Calculated properties

1. (001) monoclinic LaTaO₄ surface, 7.6 Å film: GGA-PBEsol EA 1.72 eV
2. (010) MgHg₂SSe₂ surface (#36), 10.9 Å film: r²SCAN+D3(BJ)-ATM VBM depth below vacuum 5.91 eV
3. Y₃Au₂Ga (#123): PET-OMat-S (machine-learned potential) bulk elastic modulus 74 GPa
4. (100) BaSrZr₂O₆ surface (#121), 8.7 Å film: PBE0@PBE EA 1.35 eV